Calculations on NiGeP3 (space group #9) with r²SCAN yield a colour CIELAB (L*) of 73, a colour CIELAB (a*) of 0.00, a colour CIELAB (b*) of 3 and a colour CIELAB (C*) of 3.